amorphous SiO2 with 4.1 OH per nm², bis(cyclopentadienyl)ruthenium adsorbed on a full inhibitor layer of butylphosphonic acid (bound by BuPO3H2 + OH* → PC4H10O3* + H2O; 3.4 per nm²), less one molecule per cell,, 1.45 nm² cell | r2SCAN+rVV10 (remark: not checked against measurements; one patch of a glass that a learned potential made; the slab has a lower form) | adsorption energy for molecular (undissociated) adsorption, negative if favorable -0.91 eV
bare W(110), HfCl4 adsorbed on a full inhibitor layer of diethyl sulfide (bound by Et2S → C2H5S* + C2H5*; 2.7 per nm²), 1.48 nm² cell | rev-vdW-DF2//r2SCAN+rVV10 (remark: not checked against measurements) | adsorption energy for molecular (undissociated) adsorption, negative if favorable -0.45 eV
amorphous Si₃N₄, surface groups: 4.3 NH₂/nm² + 4.3 NH/nm², 1-hexene adsorbed, cell footprint 1.16 nm² | r2SCAN+rVV10 (remark: not checked against measurements; one patch of a glass that a learned potential made; the slab has a lower form) | adsorption energy for molecular (undissociated) adsorption, negative if favorable -0.65 eV
clean (0001) surface of ruthenium, tricarbonyl(1,3-cyclohexadiene)ruthenium adsorbed on a full inhibitor layer of ethanol (bound by EtOH → C2H5O* + ½ H2; 5.7 per nm²), cell footprint 1.57 nm² | r2SCAN+rVV10 (remark: not checked against measurements; it binds more strongly between the inhibitors) | adsorption energy for molecular (undissociated) adsorption, negative if favorable -0.48 eV
OH-terminated amorphous Al₂O₃ (7.2 OH nm⁻²), MoCl5 adsorbed on a full inhibitor layer of phenol (bound by phenol + OH* → C6H5O* + H2O; 3.6 per nm²), less one molecule per cell,, cell footprint 1.11 nm² | HSE06-D3(BJ)//r2SCAN+rVV10 (remark: not checked against measurements; one patch of a glass that a learned potential made; the slab has a lower form) | adsorption energy for molecular (undissociated) adsorption, negative if favorable -1.50 eV